With HSE06, we obtain for the (110) surface of SrBa2Cl6 (Immm) (8.2 Å film) an E_surf of 0.2 J m-2.
Calculations on the (10-10) surface of AgBa2 (P-3m1) (4.1 Å film) with SevenNet-l3i5 (machine-learned potential) yield an E_surf of 0.3 J m-2.
Calculations on the (10-10) surface of AuCuO2 (P6_3/mmc) (7.7 Å film) with optPBE-vdW (remark: doubtful: it includes the strain energy of another functional's geometry) yield an E_surf of 0.3 J m-2.
Calculations on the (100) surface of OsK2CsO4 (I-4m2) (12.8 Å film) with r2SCAN yield an E_surf of 0.4 J m-2.
With r2SCAN, we obtain for the (010) surface of Ca5SrSe6 (C2/m) (12.6 Å film) an E_surf of 0.9 J m-2.
Calculations on the (001) surface of GaPtBa (P2_13) (6.8 Å film) with HSE06 (remark: doubtful: it includes the strain energy of another functional's geometry) yield an E_surf of 0.8 J m-2.
Calculations on the (100) surface of LaCoSi3 (I4mm) (6.2 Å film) with PET-OMat-S (machine-learned potential) yield an E_surf of 1.2 J m-2.
Calculations on the (100) surface of Mg2Sn2GeO8 (C2/m) (15.0 Å film) with PBEsol yield an E_surf of 0.8 J m-2.
With EAM (force field), we obtain for the (100) surface of PtAu (Cmmm) (6.9 Å film) an E_surf of 1.6 J m-2.
With PET-MAD-S 1.6 (machine-learned potential), we obtain for the (100) surface of Al2ZnPtY (I4mm) (10.2 Å film) an E_surf of 1.5 J m-2.
Calculations on the (11-20) surface of Sn2Pb3Se5 (R-3m) (4.3 Å film) with PET-OMAD-S (machine-learned potential) yield an E_surf of 0.2 J m-2.
With LDA, we obtain for the (001) surface of SrReF6 (Fm-3m) (13.0 Å film) (remark: doubtful: it includes the strain energy of another functional's geometry) an E_surf of 0.4 J m-2.
Calculations on the (110) surface of Ag2Ta3 (I4/mmm) (4.7 Å film) with EAM (force field) yield an E_surf of 1.5 J m-2.
Calculations on the (101) surface of Sn4Cu (P4/nbm) (4.3 Å film) with PET-OMat-S (machine-learned potential) yield an E_surf of 0.4 J m-2.
With N12, we obtain for the (101) surface of Ir2Nb (I4_1/amd) (7.7 Å film) (remark: doubtful: it includes the strain energy of another functional's geometry) an E_surf of 3.2 J m-2.
Calculations on the (110) surface of MnFe8 (I4/mmm) (11.8 Å film) with PET-OMat-S (machine-learned potential) yield an E_surf of 2.6 J m-2.
With HSE06, we obtain for the (001) surface of NiPt3Ta (C2/c) (6.7 Å film) (remark: doubtful: it includes the strain energy of another functional's geometry) an E_surf of 2.1 J m-2.
Calculations on the (100) surface of ZrPdAs2 (P4/nmm) (7.7 Å film) with HSE06 (remark: doubtful: it includes the strain energy of another functional's geometry) yield an E_surf of 1.4 J m-2.
Calculations on the (11-20) surface of FrKI2 (R-3m) (13.0 Å film) with TPSS (remark: doubtful: it includes the strain energy of another functional's geometry) yield an E_surf of 0.1 J m-2.
Calculations on the (110) surface of InNiCoHf (F-43m) (4.4 Å film) with HSEsol (remark: doubtful: it includes the strain energy of another functional's geometry) yield an E_surf of 2.1 J m-2.
Calculations on the (10-10) surface of CoAuCuSn3 (P-3m1) (7.0 Å film) with HSE06 (remark: doubtful: it includes the strain energy of another functional's geometry) yield an E_surf of 0.9 J m-2.
With r2SCAN+D3(BJ)+SOC, we obtain for the (110) surface of Pd6Ca2Sb (C2/m) (9.7 Å film) (remark: doubtful: it includes the strain energy of another functional's geometry) an E_surf of 1.5 J m-2.
Calculations on the (001) surface of Sn4Rh (I4_1/acd) (5.8 Å film) with vdW-DF3-opt2 (remark: doubtful: it includes the strain energy of another functional's geometry) yield an E_surf of 0.6 J m-2.
With r2SCAN, we obtain for the (0001) surface of Au3V (P6_3/mmc) (4.6 Å film) (remark: not the ground state) an E_surf of 1.0 J m-2.